Simulation summary

According to DFT-r2SCAN, platinum at the Σ5 (210)[001] symmetric tilt grain boundary in bcc molybdenum (one solute per 0.89 nm² of boundary area) (remark: only its sign was checked against measurements; the fracture surfaces are metastable) has a change in ideal work of separation per segregant atom, Rice-Wang thermodynamic model, segregant at its most favourable site on either fracture surface (negative if embrittling) of -0.69 eV and a ΔW_sep per unit area with the solute on its preferred fracture surface, at the most stable site of -0.12 J/m^2.

According to transition-state theory on r2SCAN+rVV10, Al/α-Al2O3(0001) (single adatom, clean surface) (remark: this method missed its lab check on barriers; the prefactor is assumed, and may be tenfold off) has a per-path rate constant for hopping in the lowest-barrier direction at 25 °C of 0.0093 s⁻¹, a per-path rate constant for hopping in the lowest-barrier direction at 100 °C of 11 s⁻¹, a per-path rate constant for hopping in the lowest-barrier direction at 250 °C of 39000 s⁻¹ and a per-path rate constant for hopping in the lowest-barrier direction at 400 °C of 3.8e+06 s⁻¹.

At the LAK on r2SCAN geometries level, a Zn atom (bonded to 4 O; 2.52 Å from the defect) at interstitial H (charge -1; as a hydroxyl; nearest metals Zn at 2.5 Å, Zn at 2.6 Å, Zn at 2.7 Å, Zn at 2.8 Å and Zn at 2.9 Å) in non-crystalline Ga-Zn oxide of metal composition Ga:Zn = 1:5 (remark: such values missed their lab check; a learned potential made the glass; metals trap two of the electrons, and in HSE06 such forms are almost never as stable as charge +1; includes a lasting rearrangement of the glass) shows a zinc-67 quadrupolar coupling C_Q of 29.6 MHz.

At the ωB97M-V/SMD//B3LYP-D4 level, the aqueous cleavage of the Zn-O bond of Zn(OH)(H2O)2-OZn(OH)(H2O)2 (a cluster model of an oxide of In, Ga, Zn or Sn, such as IGZO or ITO) by Cl⁻ (3 added explicit waters, c(etchant) = 1 mol/L, via initial addition of the new group to the metal) (remark: this method missed its lab check; includes the metal's uptake of water; the metal may hold too few waters; forms with a further bridge, which can be much lower, were left out) shows an electronic energy of the intermediate (bond intact, new non-water ligand on the metal) relative to separated reactants of -109.0 kJ mol⁻¹.

At the HSE06 on r2SCAN geometries level, an O atom (neighbours Ga at 1.83 Å (which has 3 O), In at 2.05 Å (4 O), In at 2.15 Å (6 O); 3.7 Å from the defect) at an O vacancy holding one H (charge 0; as H on metal; the missing O was bonded to 2 In and 1 Ga; nearest metals In at 2.0 Å, In at 2.1 Å, Ga at 2.2 Å, Ga at 3.4 Å and In at 3.5 Å) in InGaZnO4 quenched into the amorphous state at 270 K ps⁻¹ (remark: a learned potential made the glass; the structure isn't a minimum in HSE06; this form is never the stable one in HSE06) shows a s contribution to the local spin moment in the PAW sphere of 0.006 electrons and a l = 1 projected spin population in the atom's PAW augmentation sphere of 0.070 electrons.

According to rev-vdW-DF2, the reaction CH3* → CH2* + H* on Al-terminated Al3Ti(110) precovered with 12.1 C per nm² (1.4 nm² cell) (remark: the layer has a lower arrangement that the search missed; the surface itself rearranges; counts from the reactant's rearranged layer; the search may have missed a lower arrangement of the layer; may include a further rebuilding of the surface) has a stretched C-H bond length in the TS geometry (bond breaking) of 1.68 Å, a ν‡ (magnitude of the imaginary frequency, fixed slab) of 1221 1/cm and a zero-point energy correction to the forward activation energy of -0.12 eV.

According to DFT-r2SCAN, GaAlAs2 (space group P-4m2) with 12.5% of the Al atoms replaced by Cd (1.4×10²¹ cm⁻³) (chemically ordered alloy, periodic neutral impurities, r2SCAN lattice of the undoped host, spin-orbit coupling neglected) (remark: the same calculation in HSE06 missed its lab check) has a calculated doping-induced band gap change between the host-like band edges of -0.121 eV.

At the PBE0-D3(BJ)/SMD//B3LYP-D4 level, the aqueous cleavage of the Zr-O bond of Zr(OH)3-OZr(OH)3 (a cluster model of ZrO2) by water (2 further explicit waters, in pure water, hydrolysis) (remark: this method missed its lab check; in ωB97M-V/SMD it lies below a neighboring minimum, so is no barrier from that side; includes the metal's uptake of water; the metal may hold too few waters; forms with a further bridge, which can be much lower, were left out) shows an activation free energy ΔG‡ for breaking the Zr-O bond at 25 °C (referenced to infinitely separated reactants) of -1.0 kJ mol⁻¹.

At the transition-state theory on RPBE with PBEsol's prefactor level, a single Pt adatom on the Ru(10-10) surface (remark: the same calculation in r2SCAN+rVV10 missed its lab check on barriers; the slab's magnetism may be an artefact; the prefactor is assumed, and may be tenfold off) shows an exchange rate per path with a surface atom at 25 °C of 4.9e-19 s⁻¹, an exchange rate per path with a surface atom at 100 °C of 9.1e-13 s⁻¹, an exchange rate per path with a surface atom at 250 °C of 1.3e-05 s⁻¹ and an exchange rate per path with a surface atom at 400 °C of 0.12 s⁻¹.

According to r2SCAN+rVV10//rev-vdW-DF2, the surface reaction Ta(CH3)3Cl2(a) → Ta(CH2)(CH3)2Cl2(a) + H(a) on the Al termination of Al3Ta(110) in the presence of 17.2 preadsorbed Al atoms per nm² (periodic surface cell of 1.4 square nanometres) (remark: the same calculation in rev-vdW-DF2 missed its lab check on clean surfaces' barriers; the barrier may be too high, as the path starts above the reactants' lowest state; a lower path, on which other bonds change too, may exist; it binds differently on the clean surface) has a difference in gas-referenced transition-state energy between the covered and clean surfaces (covered − clean) of 0.92 eV.

According to r2SCAN-D4/SMD//B3LYP-D4, the Si-Si bond-breaking attack of NH2O⁻(aq) on the SiH2(OH)-SiH3 cluster model of silicon (3 additional explicit waters, etchant concentration 1 mol/L, associative mechanism, alternative to the lowest-energy path located) (remark: this method missed its lab check) has a Gibbs free energy barrier at 25 °C (largest rise from the reactants or any preceding minimum) of 44.4 kJ mol⁻¹.

At the RPBE//r2SCAN+rVV10 level, the etch step *W + *OH + HF(g) → *W-F + H2O(g) (HF turning OH into H2O; once the site has reacted with 1 HF) on bare monoclinic WO3(001) (1.08 nm² cell) (remark: not checked against measurements; a better way to the gas may need less; the barrier may be largely the molecule's release from another site) shows an overall activation energy with desorption included, taken as the largest climb from any state to a later one of 1.50 eV.

According to DFT-HSE06, a Si dangling bond (backed by two O and one Si) with Sb in place of the Si near the interface of SiO2 on Si(001) (model 2) (0.9 Å into the amorphous SiO2 from interface 1) (remark: one site in one model; the defect moves or rebonds away from this site; not checked against measurements) has a passivation reaction energy (negative if exothermic) exchanging atoms with rhombohedral Sb and Si (Fermi level at mid-gap of Si) of 2.21 eV.

At the LAK on r2SCAN geometries level, an O atom (bonded to 1 In and 3 Zn; 1.91 Å from the defect) at interstitial H (charge +1; as a hydroxyl; nearest metals Zn at 2.4 Å, Zn at 2.4 Å, In at 2.5 Å, In at 2.6 Å and In at 2.7 Å) in amorphous In-Ga-Zn-O (In:Ga:Zn = 2:1:3) (remark: such values missed their lab check; a learned potential made the glass) shows a ¹⁷O NMR quadrupolar coupling parameter C_Q of -3.47 MHz.

According to r2SCAN+rVV10, a t-ZrO2 (101) slab in vacuum (P42/nmc, 6 cation layers) (Miller indices referred to the 3.6 × 3.6 × 5.2 Å cell, unpassivated, 1 Y_Zr + 1 H_i per 45 Å² surface cell, dopants in the second cation layer) (remark: not checked against measurements; the k-mesh can miss a band edge) has an ionization energy of the surface near the dopants of 7.01 eV, an ionisation potential of the surface furthest from the dopants of 6.70 eV, an electron affinity (E_vac − EC), near-dopant face of 3.20 eV, a depth of the conduction band minimum below the vacuum level of the far face of 2.89 eV and a calculated band gap (counting any surface states) of 3.8 eV.

According to HSE06-D3(BJ)//r2SCAN+rVV10 with a ωB97M-V cluster correction, the reaction O-Si(SiCl3)Cl2* + OH → O-Si(SiCl3)Cl(OH)* + Cl (ligand's substitution by a radical; following O-H* + Si2Cl6 → O-Si(SiCl3)Cl2* + HCl; the grafted Si is bonded to one O of the surface; SiCl3 = trichlorosilyl) on (101) face of α-cristobalite (SiO2) bearing 4.9 single silanols (≡Si–OH) per square nanometre (computational cell spanning 1.63 nm^2) (remark: not checked against measurements; a barrierless path may exist) has a reaction barrier with respect to the adsorbed initial state of 0.07 eV, an ETS relative to the separated reactants of -0.05 eV, a reverse energy barrier from the product state before desorption of 0.90 eV and an effective barrier with desorption included (largest climb from any state to a later one along the reaction path) of 0.16 eV.

At the r2SCAN with half a core hole level, an O atom (neighbours Zn at 1.95 Å (which has 3 O), Zn at 1.96 Å (4 O), Zn at 1.98 Å (5 O), Zn at 1.99 Å (4 O); 2.65 Å from the defect) at an O vacancy (charge 0; the missing O was bonded to 1 Ga and 3 Zn; nearest metals Zn at 1.4 Å, Ga at 1.7 Å, Zn at 1.9 Å, Zn at 2.4 Å and Zn at 3.4 Å) in non-crystalline Ga-Zn oxide of metal composition Ga:Zn = 1:2 (remark: such values missed their lab check; a learned potential made the glass) shows a shift in the O K-edge absorption threshold with respect to the same atom without the defect of -0.28 eV and an O K-edge absorption centroid shift relative to the same atom without the defect of -0.14 eV.

According to DFT-HSE06, an O vacancy near the interface of ZrO2/SiO2 on Si(001) (3.7 Å into the amorphous ZrO2 from interface 3, the second interface of SiO2 with ZrO2, at a site bonded to 3 Zr) (remark: one site in one model) has a M_tot (spin) for charge state +1 of 1 μ_B, a d_min(Zr–Zr) across the vacancy, q = +1 of 3.26 Å and a largest Hirshfeld-projected spin on any one atom, an Zr atom, charge state +1 of 0.44 μ_B.

At the HSE06 ΔSCF on r2SCAN+rVV10 geometries level, a Xe atom (no bond to the surface) of reacted XeF2 (split into Xe (with no bond to the surface), F (on Ga) and F (on As)) on clean (110) surface of In0.5Ga0.5As (coverage 0.69 × 10¹⁴ cm⁻²) (remark: its lab check passed, but had no case like this; the alloy is an ordered stand-in; other products may be lower) shows an EB(Xe 3d5/2) (adsorbate-free surface E_vac = 0, calibrated to one experimental line) of 675.13 eV.

According to LAK on r2SCAN geometries, an In atom (bonded to 5 O; 3.92 Å from the defect) at an O vacancy (charge +2; the missing O was bonded to 4 In; nearest metals In at 2.2 Å, In at 2.6 Å, In at 2.7 Å, In at 2.8 Å and In at 3.6 Å) in amorphous In2O3 (remark: such values missed their lab check, which had only other elements; a learned potential made the glass; includes a lasting rearrangement of the glass) has a ¹¹⁵In nuclear quadrupole coupling constant (C_Q) of 186 MHz.

At the ωB97M-V/C-PCM//B3LYP-D4 level, the oxidation of edge-site SiH-H at its Si-H bond on a Si₁₀ cage cluster capped with H (a model of the silicon (100) surface) by H2O2 in the presence of HF in water (1 mol dm⁻³ preassociated etchant, 3 further water molecules treated explicitly, oxidation in one elementary step) (remark: this method missed its lab check; the change with temperature is unreliable) shows a log10 of the reaction rate per bond in 1/s from the Eyring equation at 80 °C with the preassociated etchant complex at 1 M of -10.4.

According to optB88-vdW on rev-vdW-DF2 geometries, an ordered monolayer of the thiol C11H24OS (R-SH → RS* + ½ H2, R = 11-hydroxyundecyl) on Pt(111) (clean surface) (molecules packed at 3.75 per nm², 1 to a cell) (remark: not checked against measurements) has a reaction energy per molecule relative to the uncoated surface and gas-phase molecules (negative = favorable) of -2.84 eV.

According to DD-PBE0 on HSE06 geometries, the N(O)-Zr(Hf) complex in monoclinic HfO2 (charge +2, spin 1/2, on the O site with 3 Hf at a mean 2.08 Å, about C1 symmetry, nucleus: Zr with 6 O at 2.04 to 2.28 Å and 1 N at 2.15 Å, part of the defect, 2.15 Å from the atom with the most spin) (remark: the isotropic part lacks core polarization) has a b(⁹¹Zr) (axial hf coupling, A∥ = a + 2b) of -1.03 MHz.

At the r2SCAN+rVV10 level, the etch step (*Si)Si(OH)3 + HF(g) → *SiH + SiF(OH)3(g) (HF breaking the last Si-Si back bond; once the site has reacted with 2 H2O) on Si(110) with a monolayer of H (one on each outermost Si atom) (lateral cell size: 1.25 nm²) (remark: its k-points omit Γ, so the gap may be too wide) shows a HOMO level of the slab before the etch step (E_vac = 0) of -5.21 eV and an energy of the lowest unoccupied state of the initial slab, referenced to vacuum of -3.14 eV.